rev-vdW-DF2 run on CHCHC(ads) on C-precovered Rh(111) with an C areal density of 4.0 × 10^14 cm⁻², surface cell area 1.01 nm² (remark: the layer rearranges into a higher form than its reference, and a lower one may exist) finished: shortest bond from adsorbate C to surface Rh = 1.93 Å, longest C-C bond length within the adsorbate = 1.43 Å, C-H bond length within the adsorbate = 1.10 Å